r2SCAN meta-GGA gives Ti₂Ru(010) in Cmcm, orthorhombic (6.6 Å film) a density of states within about 0.2 eV of the Fermi level of 1.360 states/eV per atom.